Calculated properties

When Li2AgNpCl8 [P-1] is calculated with r2SCAN+U, the computed least direct gap is 0.98 eV and the computed band gap with spin-orbit coupling is 0.55 eV.

When the strontium zirconium tungsten oxide SrZrWO$_{6}$ [P$\bar{3}$1c] is calculated with r²SCAN, the computed least direct gap is 4.05 eV and the computed band gap with spin-orbit coupling is 3.90 eV.

When BaGaB$_{4}$O$_{8}$(OH)·H$_{2}$O [P$\bar{1}$] is calculated with r²SCAN, the computed least direct gap is 5.68 eV.

We ran HSE06 on C$_{12}$H$_{8}$N$_{2}$O$_{4}$S$_{3}$ [P2$_{1}$2$_{1}$2] and found that its computed least direct gap is 3.01 eV and its computed band gap with spin-orbit coupling is 3.00 eV.

When C3H4N6O [P21/c] is calculated with HSE06, the computed least direct gap is 4.32 eV and the computed band gap with spin-orbit coupling is 4.20 eV.

We ran HSE06 on Rb2Ca2US6 [C2/m] and found that its computed least direct gap is 2.50 eV, its computed band gap with spin-orbit coupling is 2.30 eV and its computed least direct gap with spin-orbit coupling is 2.32 eV.

We ran HSE06 on CaEuH$_{2}$I$_{2}$ [P4mm] and found that its computed least direct gap is 2.71 eV and its computed band gap with spin-orbit coupling is 2.40 eV.

When C$_{12}$H$_{12}$N$_{2}$Te$_{2}$ [P$\bar{1}$] is calculated with HSE06, the computed least direct gap is 2.14 eV, the computed band gap with spin-orbit coupling is 2.12 eV and the computed least direct gap with spin-orbit coupling is 2.12 eV.

We ran HSE06 on the cesium manganese oxide CsMn$_{4}$O$_{8}$ [C2/m] and found that its computed least direct gap is 2.47 eV.

When C$_{6}$H$_{8}$N$_{10}$O$_{11}$ [P$\bar{1}$] is calculated with r2SCAN+rVV10, the computed least direct gap is 2.81 eV.

When Pa2I8Cl [C2/m] is calculated with r2SCAN+rVV10, the computed least direct gap is 0.38 eV and the computed band gap with spin-orbit coupling is 0.33 eV.

We ran HSE06 on HoYNBr3 [C2/m] (remark: 4f levels left out) and found that its computed least direct gap is 3.27 eV.